Calculated properties

CH3C(O)2CHC(CH3)O(ads) on Ir(211) by r2SCAN+rVV10//rev-vdW-DF2 (remark: the same calculation in rev-vdW-DF2 missed its lab check) -> formation energy w.r.t. CH4(g) + H2O(g) + H2(g) 4.53 eV
monoclinic hafnia, C(O)–Sr(Hf) pair, charge -2, at a 3-fold site of O, C1 symmetry, atom: the defect's C, with 1 O, 3 Hf and 1 Sr as neighbours by r2SCAN -> Einstein frequency along the stiffest axis (all other atoms fixed) 857 cm⁻¹, second-highest vibrational wavenumber from the single-atom partial Hessian (all other atoms frozen) 538 cm⁻¹, Einstein-oscillator wavenumber ν̃_E for one atom vibrating along its axis of smallest force constant in an otherwise rigid lattice 451 cm⁻¹